Computed values

adsorbed PH on the Si-terminated (011) facet of PtSi (axes chosen so that b < a < c); rev-vdW-DF2; shortest bond from adsorbate P to surface Si 2.22 Å; shortest bond from adsorbate P to surface Pt 2.59 Å; P-H bond length within the adsorbate 1.44 Å
PH3 adsorbed on dried amorphous SiO2, with strained, exposed Si and 1.4 free OH per nm², coverage 0.69 per nm², intact; r2SCAN+rVV10 (remark: one small patch, and a learned potential made the glass; the surface is metastable, as it has a lower form); shortest bond from adsorbate P to surface Si 2.36 Å; largest change in P-H bond length on adsorption -0.016 Å